Task: estimate the MS2 result for Al3InP4 [P-43m] (remark: doubtful: it includes the strain energy of another functional's geometry).
Answer: E_mix (ref. AlP and InP, both F-43m) 11.86 meV per atom